First-principles data

[AM05] PtNiGeSi (Pm, monoclinic), ε_biax = +2.4% in the (001) plane, all other strains zero: density of states within about 0.2 eV of the Fermi level = 0.367 states/eV per atom
[PBEsol] SnSi3C2Ge2 (Amm2, orthorhombic), under an applied pressure of 6 GPa: density of states within about 0.2 eV of the Fermi level = 0.203 states/eV per atom
[SCAN] antimony thiophosphate (P3m1, trigonal): density of states within about 0.2 eV of the Fermi level = 0.481 states/eV per atom
[LDA] TaNbO4 (tantalum niobium oxide) (Cmmm, orthorhombic): density of states within about 0.2 eV of the Fermi level = 0.481 states/eV per atom
[PBE] titanium trichloride, sheet: density of states within about 0.2 eV of the Fermi level = 0.778 states/eV per atom, spin polarisation near the Fermi level = 100 %, largest spin moment on one atom = 0.848 μB
[PBEsol] Fe-Co-Ni compound Fe2CoNi2 (R-3m, rhombohedral), ε_biax = -1.5% in the (0001) plane: density of states within about 0.2 eV of the Fermi level = 1.227 states/eV per atom, spin polarisation near the Fermi level = -39.27 %, largest spin moment on one atom = 2.252 μB, energy relative to the unstrained cell = 7.557 meV/atom, mean in-plane stress, positive in tension = -6.637 GPa
[r2SCAN+rVV10] Ru-Co-Pt-Rh compound RuCoPtRh (P4mm, tetragonal): density of states within about 0.2 eV of the Fermi level = 0.967 states/eV per atom, mean Fermi velocity = 3.958 10⁵ m/s, spin polarisation near the Fermi level = -25.31 %, largest spin moment on one atom = 1.901 μB
[PBEsol] IrNiGeSi (Pm, monoclinic), in the CoNiGeSi lattice: density of states within about 0.2 eV of the Fermi level = 0.370 states/eV per atom
[LDA] Ga (Cmce), -3.6% biaxial strain in the (001) plane, other dimensions held: density of states within about 0.2 eV of the Fermi level = 0.187 states/eV per atom
[PBE] Ba2ZrRuO6 (C2/m) (remark: doubtful): density of states within about 0.2 eV of the Fermi level = 0.182 states/eV per atom, spin polarisation near the Fermi level = -45.22 %
[PBE] In2GaAlSe6 (indium gallium aluminum selenide) (R3, rhombohedral) (remark: doubtful): density of states within about 0.2 eV of the Fermi level = 0.013 states/eV per atom
[PBEsol] Ta3Ge2Si4 (Fmm2), on the lattice of W3Ge2Si4: density of states within about 0.2 eV of the Fermi level = 0.261 states/eV per atom
[PBEsol] HfZr3C2N2 (Pmm2, orthorhombic): density of states within about 0.2 eV of the Fermi level = 0.197 states/eV per atom
[PW91] Cd2Sn2Se3S (I4/mmm), at 1 GPa: density of states within about 0.2 eV of the Fermi level = 0.190 states/eV per atom
[PBE] Ti-V compound TiV (Pmmn, orthorhombic), in the TiTa lattice: density of states within about 0.2 eV of the Fermi level = 1.591 states/eV per atom
[rSCAN] BaAlGe (barium aluminum germanide) (P-6m2, hexagonal): density of states within about 0.2 eV of the Fermi level = 0.467 states/eV per atom, mean Fermi velocity = 5.075 10⁵ m/s